formula & symmetry & system & lab value & theory & computed band gap [eV] \\
\hline
Sr4BaS5 & I4/mmm & - & - & MN15-L & 2.66 \\
MgZn₂S₃ & R3m & - & - & DD-PBE0 & 3.82 \\
SrAgIn & Imm2 & - & - & DFT (PBEsol) & 0.00 \\
CsKS & R-3m & - & - & RS-DDH & 3.98 \\
Li2YBiTe4 & P2/m & - & - & DFT (PBEsol) & 1.26 \\
GaAlSeS & P3m1 & (0001)-plane biaxial strain: -3% & - & HSE06+D3(BJ) & 2.14 \\
FeOCl-type ZrNBr & - & - & - & HSE06+D3(BJ) & 2.92 \\
Sc₃Au₂Rh & P4/mmm & - & - & mBEEF & 0.00 \\
Ru₅Ge & P2/m & under uniaxial strain of +2% in the [010] direction & - & HISS & 0.00 \\
YCuAs & P63/mmc & - & - & DFT (PBEsol) & 0.00 \\
Be₃ZnS₃Se & P3m1 & - & - & B3LYP & 4.57 \\
Li₂InAlSeS₃ & P1 & (001)-plane biaxial strain: +1.6%, cell clamped out of plane & - & M08-HX & 5.86 \\
Ga₅P₄Sb & Cm & - & - & GW (G₀W₀@r2SCAN) & 1.61 \\
Sn₃SiGe₄ & Cm & under uniaxial strain of +1.5% in the [001] direction & - & hybrid DFT (HSE06) & 0.00 \\
MgHg₃ZnTe₅ & R3m & at 4.5 GPa & - & HISS & 1.17 \\
InAl₂P₃ & Imm2 & (001)-plane biaxial strain: +2.4% & - & WC & 1.32 \\
KNa2Sb & Fm-3m & +0.8% biaxial strain in the (001) plane & KNa2Sb (cubic, AlCu2Mn type, Fm-3m): band gap 1.0 eV (p-type) & HSE06@PBE & 1.39 \\
Al₂TeSeAt₂ & P-1 & - & - & HISS & 2.30 \\
Y₂In₂Se₅S & Cm & - & - & HSE06+D3(BJ) & 1.38 \\
KAlSeTe & I2₁2₁2₁ & under uniaxial strain of +2.4% in the [010] direction & - & hybrid DFT (HSE06) & 3.31 \\
Cs2NiF5 & P4/mmm & -2.4% uniaxial strain along [001] & - & sX-LDA & 3.40 \\
GaAl₂P₂As & P3m1 & (0001)-plane biaxial strain: +1.5% & - & DFT (PBEsol) & 1.30 \\
Rb₂NbSeBr₃Cl₂ & Fmm2 & - & - & DD-RSH-CAM & 3.49 \\
CdMg2Zn2S2Te3 & Cm & - & - & DD-PBE0 & 2.23 \\
VCr₃ & Immm & - & - & hybrid DFT (HSE06) & 0.00 \\
Ba2Ta2O7 & Imma & - & - & GW (G₀W₀@HSE06) & 4.92 \\
InGaBi₂ & P3m1 & at the lattice parameters of InGaSb₂ & - & DFT (r2SCAN) & 0.00 \\
LaBiAl₂O₆ & Imm2 & under uniaxial strain of +1.5% in the [100] direction & - & hybrid DFT (HSE06) & 4.81 \\
Ti₆O & P-31m & (11-20)-plane biaxial strain: -1% & - & hybrid DFT (HSE06) & 0.00 \\
CsYIn₂I₄Br₂ & P1 & under uniaxial strain of +1% in the [001] direction & - & GW (G₀W₀@r2SCAN) & 3.89 \\
GaB₃N₃As & R3m & - & - & DFT (r2SCAN) & 0.00 \\
Ga₅AlP₆ & Pmm2 & - & - & DFT (PBEsol) & 1.46 \\